First-principles data

Within PBEsol, B1 cadmium monosulfide (remark: doubtful: it includes the strain energy of another functional's geometry) is found to have an energy difference ΔE with respect to the zincblende phase of 79.64 meV atom⁻¹.